{"formula": "orthorhombic Al3PtRu2", "sg": "No. 65", "xc": "r2SCAN+D3(BJ)", "average volume per atom [Å3/atom]": 13}
{"formula": "tetragonal InPd4Y5", "sg": "No. 123", "xc": "r2SCAN", "average volume per atom [Å3/atom]": 22}